First-principles data

According to DFT (r2SCAN), As₂BaLaNi₂ (space group P-3m1, No. 164) has a principal EFG component Vzz at the Ba site of -12.7 ×10²¹ V/m², a quadrupole asymmetry parameter for barium of 0.00, an absolute value of the nuclear quadrupole coupling constant of barium of 72.7 MHz, a position of the highest-frequency peak in the barium NQR spectrum of 36.3 MHz, a principal EFG component Vzz at the La site of -4.06 ×10²¹ V/m² and a quadrupole asymmetry parameter for lanthanum of 0.00.
At the DFT (r2SCAN) level, Sr2AgHg (space group Amm2) shows a principal EFG component Vzz at the Ag site of 5.38 ×10²¹ V/m² and a quadrupole asymmetry parameter for silver of 0.68.
At the DFT (r2SCAN) level, CrPt₂Rh₃ (space group Cmmm, No. 65) shows a principal EFG component Vzz at the Cr site of -0.78 ×10²¹ V/m², a quadrupole asymmetry parameter for chromium of 0.52, an absolute value of the nuclear quadrupole coupling constant of chromium of 2.84 MHz and a position of the highest-frequency peak in the chromium NQR spectrum of 1.49 MHz.
At the DFT (r2SCAN) level, YSc2In (space group P4/mmm) shows a principal EFG component Vzz at the Y site of 0.66 ×10²¹ V/m², a quadrupole asymmetry parameter for yttrium of 0.00, a principal EFG component Vzz at the Sc site of -1.52 ×10²¹ V/m², a quadrupole asymmetry parameter for scandium of 0.36, an absolute value of the nuclear quadrupole coupling constant of scandium of 8.08 MHz and a position of the highest-frequency peak in the scandium NQR spectrum of 1.71 MHz.
According to DFT (r2SCAN), Y3Co7Ga2 (space group R-3m) has a principal EFG component Vzz at the Ga site of -7.39 ×10²¹ V/m², a quadrupole asymmetry parameter for gallium of 0.00, an absolute value of the nuclear quadrupole coupling constant of gallium of 30.6 MHz and a position of the highest-frequency peak in the gallium NQR spectrum of 15.3 MHz.
According to DFT (r2SCAN), BiCaO₆Ru (space group P-31c, No. 163) has a principal EFG component Vzz at the Ca site of -0.29 ×10²¹ V/m², a quadrupole asymmetry parameter for calcium of 0.62, an absolute value of the nuclear quadrupole coupling constant of calcium of 0.283 MHz, a position of the highest-frequency peak in the calcium NQR spectrum of 0.058 MHz, a principal EFG component Vzz at the Bi site of 17.0 ×10²¹ V/m² and a quadrupole asymmetry parameter for bismuth of 0.12.
At the DFT (r2SCAN) level, Al₄AuY (space group Cmcm, No. 63) shows a principal EFG component Vzz at the Y site of 4.58 ×10²¹ V/m² and a quadrupole asymmetry parameter for yttrium of 0.20.
At the DFT (r2SCAN) level, MgAl2S4 (space group Fd-3m) shows a principal EFG component Vzz at the Mg site of 0.00 ×10²¹ V/m², a principal EFG component Vzz at the Al site of -0.30 ×10²¹ V/m², a quadrupole asymmetry parameter for aluminum of 0.00, an absolute value of the nuclear quadrupole coupling constant of aluminum of 1.07 MHz, a position of the highest-frequency peak in the aluminum NQR spectrum of 0.321 MHz and a principal EFG component Vzz at the S site of -1.65 ×10²¹ V/m².
At the r2SCAN+rVV10 level, AsBi₂Ca₆P (space group P2₁/c, No. 14) shows a principal EFG component Vzz at the Bi site of -11.2 ×10²¹ V/m², a quadrupole asymmetry parameter for bismuth of 0.19, an absolute value of the nuclear quadrupole coupling constant of bismuth of 115 MHz, a position of the highest-frequency peak in the bismuth NQR spectrum of 19.0 MHz, a principal EFG component Vzz at the As site of -3.39 ×10²¹ V/m² and a quadrupole asymmetry parameter for arsenic of 0.94.
At the DFT (r2SCAN) level, Li₈O₆Rh (space group R-3, No. 148) shows a principal EFG component Vzz at the Rh site of -18.7 ×10²¹ V/m², a quadrupole asymmetry parameter for rhodium of 0.02, a principal EFG component Vzz at the O site of 9.75 ×10²¹ V/m², a quadrupole asymmetry parameter for oxygen of 0.13, an absolute value of the nuclear quadrupole coupling constant of oxygen of 6.04 MHz and a position of the highest-frequency peak in the oxygen NQR spectrum of 1.81 MHz.
According to DFT (r2SCAN), LaAuGa3 (space group Cmcm) has a principal EFG component Vzz at the La site of 6.76 ×10²¹ V/m², a quadrupole asymmetry parameter for lanthanum of 0.06, an absolute value of the nuclear quadrupole coupling constant of lanthanum of 33.7 MHz and a position of the highest-frequency peak in the lanthanum NQR spectrum of 7.21 MHz.
According to r2SCAN+U, Cl₄F₂K₂Pu (space group P-1, No. 2) has a principal EFG component Vzz at the K site of 1.05 ×10²¹ V/m², a quadrupole asymmetry parameter for potassium of 0.88, an absolute value of the nuclear quadrupole coupling constant of potassium of 1.53 MHz, a position of the highest-frequency peak in the potassium NQR spectrum of 0.856 MHz, a principal EFG component Vzz at the F site of 4.92 ×10²¹ V/m² and a quadrupole asymmetry parameter for fluorine of 0.31.
According to r2SCAN+rVV10, K3HTe (space group Pm-3m) has a principal EFG component Vzz at the K site of -1.55 ×10²¹ V/m², a quadrupole asymmetry parameter for potassium of 0.00, an absolute value of the nuclear quadrupole coupling constant of potassium of 2.26 MHz, a position of the highest-frequency peak in the potassium NQR spectrum of 1.13 MHz, a principal EFG component Vzz at the H site of 0.00 ×10²¹ V/m² and a principal EFG component Vzz at the Te site of 0.00 ×10²¹ V/m².
At the DFT (r2SCAN) level, Ga₄Ge₃Sr₂Zn (space group P-4m2, No. 115) shows a principal EFG component Vzz at the Sr site of -0.81 ×10²¹ V/m², a quadrupole asymmetry parameter for strontium of 0.05, an absolute value of the nuclear quadrupole coupling constant of strontium of 5.97 MHz, a position of the highest-frequency peak in the strontium NQR spectrum of 0.995 MHz, a principal EFG component Vzz at the Zn site of -3.76 ×10²¹ V/m² and a quadrupole asymmetry parameter for zinc of 0.00.
According to DFT (r2SCAN), InScZn₂ (space group Cmcm, No. 63) has a principal EFG component Vzz at the Sc site of -0.51 ×10²¹ V/m², a quadrupole asymmetry parameter for scandium of 0.80, an absolute value of the nuclear quadrupole coupling constant of scandium of 2.73 MHz, a position of the highest-frequency peak in the scandium NQR spectrum of 0.544 MHz, a principal EFG component Vzz at the Zn site of 3.08 ×10²¹ V/m² and a quadrupole asymmetry parameter for zinc of 0.17.
According to DFT (r2SCAN), Ga₂HfPd₃ (space group P-3m1, No. 164) has a principal EFG component Vzz at the Hf site of -6.59 ×10²¹ V/m², a quadrupole asymmetry parameter for hafnium of 0.00, an absolute value of the nuclear quadrupole coupling constant of hafnium of 537 MHz and a position of the highest-frequency peak in the hafnium NQR spectrum of 115 MHz.
At the r2SCAN+rVV10 level, GaNa₂PaS₅ (space group Cmc2₁, No. 36) shows a principal EFG component Vzz at the Ga site of -9.58 ×10²¹ V/m², a quadrupole asymmetry parameter for gallium of 0.32, an absolute value of the nuclear quadrupole coupling constant of gallium of 39.6 MHz, a position of the highest-frequency peak in the gallium NQR spectrum of 20.2 MHz, a principal EFG component Vzz at the Pa site of 16.9 ×10²¹ V/m² and a quadrupole asymmetry parameter for protactinium of 0.64.
At the DFT (r2SCAN) level, HfMgNi₂ (space group P4/mmm, No. 123) shows a principal EFG component Vzz at the Mg site of -0.65 ×10²¹ V/m², a quadrupole asymmetry parameter for magnesium of 0.00, an absolute value of the nuclear quadrupole coupling constant of magnesium of 3.13 MHz, a position of the highest-frequency peak in the magnesium NQR spectrum of 0.939 MHz, a principal EFG component Vzz at the Hf site of 3.51 ×10²¹ V/m² and a quadrupole asymmetry parameter for hafnium of 0.00.
According to DFT (r2SCAN), CrKS₄Sn (space group Pm, No. 6) has a principal EFG component Vzz at the K site of -2.47 ×10²¹ V/m², a quadrupole asymmetry parameter for potassium of 0.40, an absolute value of the nuclear quadrupole coupling constant of potassium of 3.60 MHz, a position of the highest-frequency peak in the potassium NQR spectrum of 1.84 MHz, a principal EFG component Vzz at the Cr site of 0.56 ×10²¹ V/m² and a quadrupole asymmetry parameter for chromium of 0.71.
At the DFT (r2SCAN) level, CaLiMgN₃Si (space group C2/m, No. 12) shows a principal EFG component Vzz at the Si site of 3.07 ×10²¹ V/m² and a quadrupole asymmetry parameter for silicon of 0.51.
At the r2SCAN+rVV10 level, KCuHgBr4 (space group P21/m) shows a principal EFG component Vzz at the K site of 0.59 ×10²¹ V/m², a quadrupole asymmetry parameter for potassium of 0.71, an absolute value of the nuclear quadrupole coupling constant of potassium of 0.856 MHz, a position of the highest-frequency peak in the potassium NQR spectrum of 0.463 MHz, a principal EFG component Vzz at the Cu site of 7.05 ×10²¹ V/m² and a quadrupole asymmetry parameter for copper of 0.36.
At the r2SCAN+U level, FeO₅SbSr (space group C2/c, No. 15) shows a principal EFG component Vzz at the Sb site of 1.30 ×10²¹ V/m², a quadrupole asymmetry parameter for antimony of 0.73, an absolute value of the nuclear quadrupole coupling constant of antimony of 17.0 MHz and a position of the highest-frequency peak in the antimony NQR spectrum of 4.70 MHz.
At the DFT (r2SCAN) level, Au₄SrZn₂ (space group I4/mmm, No. 139) shows a principal EFG component Vzz at the Sr site of -0.49 ×10²¹ V/m², a quadrupole asymmetry parameter for strontium of 0.00, an absolute value of the nuclear quadrupole coupling constant of strontium of 3.64 MHz, a position of the highest-frequency peak in the strontium NQR spectrum of 0.607 MHz, a principal EFG component Vzz at the Zn site of -0.31 ×10²¹ V/m² and a quadrupole asymmetry parameter for zinc of 0.00.
At the DFT (r2SCAN) level, Mg₂Sr₂Zn₁₅ (space group R-3m, No. 166) shows a principal EFG component Vzz at the Sr site of 0.59 ×10²¹ V/m², a quadrupole asymmetry parameter for strontium of 0.00, an absolute value of the nuclear quadrupole coupling constant of strontium of 4.33 MHz, a position of the highest-frequency peak in the strontium NQR spectrum of 0.722 MHz, a principal EFG component Vzz at the Mg site of 0.54 ×10²¹ V/m² and a quadrupole asymmetry parameter for magnesium of 0.00.